Simulation summary

r2SCAN meta-GGA run on Th2Ru2Tl (Cmmm) finished: reflection dip wavelength λ_dip = 600 nm, minimum reflectance of the dip = 50 %
r2SCAN+U run on Rb3ZnNi2F9 (P-3m1) finished: hole eff. mass (ab plane) = 20 m_0, m*h,∥c = 28 m_0
r2SCAN meta-GGA run on Sr₂AuGa₃Ge₄ (P-4m2, #115) finished: density of states at the Fermi level = 0.24 per eV per atom
r2SCAN meta-GGA run on LaRh2Zn4 (P42/mnm) finished: absorptive part of the interband relative permittivity at 3 eV = 13, absorptive part of the interband relative permittivity at 5 eV = 7.4
r2SCAN meta-GGA run on SrAu₂GaGe (P4/nmm, #129) finished: number of electrons in occupied 5d states per Au atom = 9.6, occupied Au 5d band centre relative to EF = -5.09 eV, number of electrons in occupied 4s states per Ga atom = 1.4, occupied Ga 4s band centre relative to EF = -6.32 eV, number of electrons in occupied 4p states per Ga atom = 2.4, occupied Ga 4p band centre relative to EF = -3.09 eV
r2SCAN meta-GGA run on ScZnGe (Pnma, #62) finished: average interband dielectric loss factor ε″ over the 800–2500 nm band = 26
r2SCAN meta-GGA run on Sc₅Sb₄Se (Immm, #71) finished: plasma energy = 3.00 eV, rms band velocity at the Fermi level = 5.55 ×10⁵ m/s, λ × ρ0 = 31.7 ×10⁻¹⁶ Ω m², lowest plasma frequency ωp = 2.69 eV, largest intraband plasma frequency = 3.17 eV, figure of merit ρλ along the optimal transport axis = 29.3 ×10⁻¹⁶ Ω m²
r2SCAN meta-GGA run on SrPdPt₃B (P6/mmm, #191) finished: worst-axis ρ0λ = 17.9 ×10⁻¹⁶ Ω m²